{"formula": "organosilicate glass (SiCOH) with two methyl groups to three Si (modelled as Si27C18O45H54)", "case": "one H2O molecule, at one cell's bottleneck, in a ring of 7 Si and 7 O atoms, centred 2.22 Å from the nearest atom of the undisturbed glass, closest contact H to H 1.95 Å", "xc": "r2SCAN+rVV10", "remark": "not checked against measurements; the glass is a bond-switching model; a lower path may be missing", "Ea for permeation (highest transition state on the easiest route through the glass vs. the free gas) [eV]": 0.03, "diffusion barrier (highest point on the lowest-barrier path through the glass, relative to the lowest-energy site) [eV]": 0.53, "zero-point energy (ZPE) correction to the energy barrier for permeation [eV]": 0.08}
{"formula": "densified vitreous SiO2", "case": "one Cl2 molecule, at the bottleneck of one simulation cell, within a ring of 8 Si and 8 O, centered 2.12 Å from the nearest atom of the unperturbed glass, shortest contact Cl···O 2.65 Å", "xc": "r2SCAN on r2SCAN+rVV10 geometries", "remark": "not checked against measurements; the glass is a bond-switching model; for the intact gas, which may also react with the glass; a lower path may be missing", "Ea for permeation (highest transition state on the easiest route through the glass vs. the free gas) [eV]": 4.16, "diffusion barrier (highest point on the lowest-barrier path through the glass, relative to the lowest-energy site) [eV]": 3.32}